Compound; Symmetry; Theory; Calculated band gap [eV]
Mg1 O4 Sr3; Pm-3m, no. 221; HSE06; 3.47